Formula  Space group  Theory  Remark  Computed electronic band gap [eV]
CdZnO2  P3m1, trigonal  PW91  doubtful: so small a gap may close between the k-points  0.06